Crystal; Case; Theory; Remark; Result
gaseous SnOF2; name: difluorooxotin; G0W0@ωB97X-D3(BJ)//ωB97X-D3(BJ); not checked against measurements; ionisation energy of occupied level 8, counted from the highest, degenerate levels grouped 36.8 eV
gaseous MgCp(OtBu); name: (tert-butoxo)(cyclopentadienyl)magnesium; G0W0@ωB97X-D3(BJ)//ωB97X-D3(BJ); not checked against measurements; "ionisation energy of occupied level 8, counted from the highest, degenerate levels grouped 13.7 eV; ionisation energy of occupied level 9, counted from the highest, degenerate levels grouped 13.9 eV; ionisation energy of occupied level 10, counted from the highest, degenerate levels grouped 14.9 eV; ionisation energy of occupied level 11, counted from the highest, degenerate levels grouped 15.3 eV; ionisation energy of occupied level 12, counted from the highest, degenerate levels grouped 17.7 eV; ionisation energy of occupied level 13, counted from the highest, degenerate levels grouped 17.8 eV"
gaseous TeH(NHMe); name: hydrido(methylamido)tellurium; G0W0@ωB97X-D3(BJ)//ωB97X-D3(BJ); not checked against measurements; "ionisation energy of occupied level 8, counted from the highest, degenerate levels grouped 19.7 eV; ionisation energy of occupied level 9, counted from the highest, degenerate levels grouped 22.0 eV; ionisation energy of occupied level 10, counted from the highest, degenerate levels grouped 27.5 eV"
gaseous AlH2(OSiMe3); name: dihydrido(trimethylsiloxo)aluminium; G0W0@ωB97X-D3(BJ)//ωB97X-D3(BJ); not checked against measurements; "ionisation energy of occupied level 8, counted from the highest, degenerate levels grouped 14.0 eV; ionisation energy of occupied level 9, counted from the highest, degenerate levels grouped 14.2 eV; ionisation energy of occupied level 10, counted from the highest, degenerate levels grouped 14.5 eV; ionisation energy of occupied level 11, counted from the highest, degenerate levels grouped 14.8 eV; ionisation energy of occupied level 12, counted from the highest, degenerate levels grouped 17.1 eV; ionisation energy of occupied level 13, counted from the highest, degenerate levels grouped 22.1 eV"
gaseous In(OEt)3; name: triethoxoindium; G0W0@ωB97X-D3(BJ)//ωB97X-D3(BJ); not checked against measurements; "ionisation energy of occupied level 8, counted from the highest, degenerate levels grouped 14.7 eV; ionisation energy of occupied level 9, counted from the highest, degenerate levels grouped 15.3 eV; ionisation energy of occupied level 10, counted from the highest, degenerate levels grouped 16.1 eV; ionisation energy of occupied level 11, counted from the highest, degenerate levels grouped 16.3 eV; ionisation energy of occupied level 12, counted from the highest, degenerate levels grouped 19.9 eV; ionisation energy of occupied level 13, counted from the highest, degenerate levels grouped 20.2 eV"